Calculated properties

tetragonal CuAuAl2Te4 in I-4, (102)-oriented surface, CuAuAl2Te3-terminated, with Te beneath, from the bulk band edges | r²SCAN+rVV10 | E_vac − E_VBM: 5.19 eV
C4H14CdCl4N2 in P21/c, (010) surface, ending in Cl over H, from the bulk band edges | DFT-HSE06 | E_vac − E_VBM: 7.67 eV
monoclinic Ba2ErCl7 in P2_1/c, (010)-oriented surface, Ba-terminated, with Cl and Cl beneath, from the bulk band edges | r²SCAN+rVV10 (remark: 4f levels left out) | E_vac − E_VBM: 6.52 eV
tetragonal lead zirconate titanate 50/50 in P4mm, (110)-oriented surface, terminated by half a plane of Pb2O2, with ZrTiO4 beneath, from the bulk band edges | DFT-HSE06 | E_vac − E_VBM: 6.21 eV
inverse trirutile Cr2WO6 in P4_2/mnm, (100)-oriented surface, terminated by 3 O, with Cr2W beneath, from the bulk band edges | r²SCAN+U | E_vac − E_VBM: 7.50 eV
CuAu-ordered GaAs0.5P0.5, (001)-oriented surface, terminated by half a plane of Ga, with P beneath, from the bulk band edges | DFT-HSE06 | E_vac − E_VBM: 5.15 eV
PdPt2F9 in C2, (101) surface, ending in PtF2 over F, from the bulk band edges | DFT-HSE06 | E_vac − E_VBM: 8.61 eV
AgInW2O8 in P2/c, (110) surface, ending in O over O, WO, In and O, from the bulk band edges | DFT-HSE06 | E_vac − E_VBM: 8.01 eV
monoclinic CdZn2Se3 in Cc, (33-1)-oriented surface, CdZn2Se3-terminated, with CdZn2Se3 beneath, from the bulk band edges | r²SCAN+rVV10 | E_vac − E_VBM: 5.92 eV
Mn2SnS4 in Cmmm, (110) surface, ending in half a plane of Mn over 2 S, from the bulk band edges | DFT-HSE06 | E_vac − E_VBM: 5.06 eV
monoclinic Cu2CdSnTe3S in Cm, (11-1)-oriented surface, terminated by half a plane of Cd, with S beneath, from the bulk band edges | r²SCAN+rVV10 | E_vac − E_VBM: 5.17 eV
ZrF4 in P21/c, (010) surface, ending in 2 F over ZrF, from the bulk band edges | DFT-HSE06 | E_vac − E_VBM: 12.48 eV
ZnWO4 in P2/c, (110) surface, ending in O over O, from the bulk band edges | DFT-HSE06 | E_vac − E_VBM: 9.60 eV
Pd(AsF6)2 in P-1, (01-1) surface, ending in F over F and F, from the bulk band edges | DFT-HSE06 | E_vac − E_VBM: 11.37 eV
rhombohedral ordered Mg0.5Zn0.5O in R-3m, (10-14)-oriented surface, MgZnO2-terminated, with MgZnO2 beneath, from the bulk band edges | DFT-r2SCAN | E_vac − E_VBM: 5.36 eV
triclinic C20H24N2O14Rb2 in P-1, (010)-oriented surface, H-terminated, with 2 H beneath, from the bulk band edges | DFT-HSE06 | E_vac − E_VBM: 6.61 eV
Ba6Bi2Te3O18 in Immm, (011) surface, ending in Ba over O and 2 O, from the bulk band edges | DFT-HSE06 | E_vac − E_VBM: 4.27 eV
monoclinic Gd3Y13O24 in C2, (110)-oriented surface, O-terminated, with YO beneath, from the bulk band edges | DFT-HSE06 | E_vac − E_VBM: 5.87 eV
cristobalite-like germanium(IV) selenide in I-42d, (112)-oriented surface, terminated by 0.5 Se (out of 2 Se), with Ge beneath, from the bulk band edges | DFT-HSE06 | E_vac − E_VBM: 6.01 eV
Ca2Ge7O16 in P-4b2, (201) surface, ending in O over Ge, from the bulk band edges | DFT-HSE06 | E_vac − E_VBM: 8.02 eV
orthorhombic sodium aurate in Cmcm, (010)-oriented surface, Na-terminated, with 2 O beneath, from the bulk band edges | DFT-r2SCAN | E_vac − E_VBM: 3.34 eV
orthorhombic CsAuTe in Pmma, (011)-oriented surface, Te-terminated, with Cs beneath, from the bulk band edges | DFT-HSE06 | E_vac − E_VBM: 4.43 eV
monoclinic AgInTeS in Cc, (010)-oriented surface, InTeS-terminated, with Ag beneath, from the bulk band edges | r²SCAN+rVV10 | E_vac − E_VBM: 5.50 eV
BaLa2MnS5 in I4/mcm, (101) surface, ending in half a plane of S over S and La, from the bulk band edges | DFT-r2SCAN | E_vac − E_VBM: 5.44 eV